compound; symmetry; system; theory; root-mean-square displacement of Sr along one axis at 298 K by r2SCAN [Å]
hexagonal Sr2C12HF; P-6m2, No. 187; element: Sr; r2SCAN, harmonic; 0.109